First-principles data

Cs2AlGaS4 (C2) / DFT-PBEsol / conduction-band effective mass 0.36 m_0
orthorhombic LiGaS2 (No. 29) / PET-OMAD-S+D3(BJ) (machine-learned potential) / ΔH_f -1.0 eV atom⁻¹
VNiSi (F-43m) / MACE-MPA-0 (machine-learned potential) / softest optical mode frequency at q = 0 (negative if unstable) 195.2 cm⁻¹
Si3Ge2Sn (P3m1), -0.5% biaxial strain in the (0001) plane / GW (G0W0 from PBE) / calculated direct band gap 0.692 eV
trigonal In2Ga2As3P (No. 156), +3% biaxial strain in the (10-10) plane, other dimensions held / PET-OMAD-S (machine-learned potential) / energy relative to the unstrained structure 18.94 meV atom⁻¹ / mean in-plane stress (negative in compression) 3.800 GPa
rhombohedral InGa2AlSe6 (No. 146), +1.6% biaxial strain in the (0001) plane / optB88-vdW / calculated band gap E_g 0.0 eV
Na8Ti3SnO12 (C2), at 2 GPa / PET-MAD-S 1.6+D3(BJ) (machine-learned potential) / mean atomic volume 11 Å3/atom
rhombohedral LaGaO3 (No. 167), started as R3c / DFT-PBE / ΔH_f -2.6 eV atom⁻¹
CoNiAl2 (Pmmm) / DFT-PBE / calculated band gap E_g 0.0 eV
TaTe2, sheet / DFT-PBE / average nearest-neighbour interatomic distance 2.809 angstrom / thickness between the outermost atoms 3.653 angstrom / unit-cell parameter a 3.697 angstrom / average of the 3 shortest interatomic distances from the Te site 2.809 angstrom
cubic Sr2TiPbO6 (No. 225) / SevenNet-l3i5 (machine-learned potential) / longitudinal wave velocity of the polycrystalline aggregate 6.027 km s⁻¹ / aggregate shear-wave velocity V_S 3.187 km s⁻¹ / Debye temperature from elastic constants 440.7 K
CuPt-ordered Ga2PAs (R3m) / GW (G0W0 from PBEsol) / calculated band gap E_g 1.8 eV; vs experimental value: GaP0.5As0.5 (alloy, F-43m): band gap = 2.05 eV